Simulation summary

In₄Ni₃Pt in R3, rhombohedral
functional: MACE-MPA-0 (machine-learned potential)
lowest optical-branch frequency at the BZ center (negative for an imaginary mode): 52.46 cm^-1

InGa3As4 in Cm, +1.6% biaxial strain in the (100) plane, other dimensions held
functional: DFT (PBE)
mean NN distance: 2.540 Å
shortest As nearest-neighbour distance: 2.506 Å
maximum distance from As to its first-shell neighbors: 2.661 Å

Al₃Ga₃InN₇ in Cm, monoclinic
functional: DFT (PBEsol)
E_form: -0.9 eV/atom

BeInAs in P6₃/mmc, hexagonal
functional: r2SCAN meta-GGA
near-Fermi-level density of states (DOS, window half-width ≈ 0.2 eV): 0.217 states/eV per atom